DFT results

Within r2SCAN+rVV10, Ba4BiI3 (P2/c) is found to have an occupation n_5p per I atom of 5.7 and an I 5p-band center vs. EF (occupied states) of -5.61 eV.
orthorhombic Y₃Ge₂S (#71) was studied in r2SCAN meta-GGA, where its occupation n_3p per S atom equals 4.7 and its S 3p-band center vs. EF (occupied states) equals -4.09 eV.
Within r2SCAN+U, Ni2MnFe3(PO4)6 (R3) is found to have an occupation n_3p per P atom of 1.0, a P 3p-band center vs. EF (occupied states) of -5.27 eV, an occupation n_2p per O atom of 5.1 and an O 2p-band center vs. EF (occupied states) of -3.10 eV.
Within r2SCAN meta-GGA, CaIr3Ga4 (P4/mmm) is found to have an occupation n_5d per Ir atom of 8.2, an Ir 5d-band center vs. EF (occupied states) of -2.89 eV, an occupation n_4s per Ga atom of 1.1, a Ga 4s-band center vs. EF (occupied states) of -6.99 eV, an occupation n_4p per Ga atom of 2.1 and a Ga 4p-band center vs. EF (occupied states) of -3.98 eV.
Within r2SCAN+rVV10, triclinic C₈H₁₆N₂O₈S₂ (#2) is found to have an occupation n_2p per N atom of 3.9, a mean energy of the filled nitrogen 2p states measured from the valence band edge of -7.74 eV, an occupation n_3p per S atom of 4.3 and a mean energy of the filled sulfur 3p states measured from the valence band edge of -2.12 eV.
Within r2SCAN meta-GGA, hexagonal Au₃Eu₇ (#186) is found to have an occupation n_5d per Eu atom of 1.5, a Eu 5d-band center vs. EF (occupied states) of -1.77 eV, an occupation n_4f per Eu atom of 6.9, a Eu 4f-band center vs. EF (occupied states) of -0.56 eV, an occupation n_5d per Au atom of 9.6 and an Au 5d-band center vs. EF (occupied states) of -4.95 eV.
monoclinic Zn₃V₄Ti₂N₃ (#15) was studied in r2SCAN meta-GGA, where its occupation n_2p per N atom equals 4.1 and its N 2p-band center vs. EF (occupied states) equals -6.22 eV.
Within r2SCAN+rVV10, Rb6OsP4 (P63mc) is found to have an occupation n_4p per Rb atom of 6.0, a mean energy of the filled rubidium 4p states measured from the valence band edge of -12.50 eV, an occupation n_5d per Os atom of 6.8, a mean energy of the filled osmium 5d states measured from the valence band edge of -3.85 eV, an occupation n_3p per P atom of 4.2 and a mean energy of the filled phosphorus 3p states measured from the valence band edge of -2.17 eV.